DFT results

* [Ru(C2H3O2)2(H2O)4]⁺(aq) = [Ru(C2H3O2)2(OH)(H2O)3](aq) + H⁺(aq), ligand, in any protonation state: acetate: r2SCAN-D4/SMD//B3LYP-D4 with no outer waters and a literature proton hydration energy (remark: the same calculation in ωB97M-V/SMD missed its lab check; the method's mean absolute error on like measurements is 4.0 log units) negative base-10 logarithm of the acid dissociation constant at 25 °C -0.2
* equilibrium [Ta(C4H3O6)(OH)3]⁻(aq) + H2O ⇌ [Ta(C4H3O6)(OH)4]²⁻(aq) + H⁺(aq), ligand, in any protonation state: L-tartrate: PBE0-D3(BJ)/SMD//B3LYP-D4 with 12 explicit outer waters (remark: the same calculation in ωB97M-V/SMD missed its lab check; the method's mean absolute error on like measurements is 2.2 log units) negative base-10 logarithm of the acid dissociation constant at 25 °C 8.1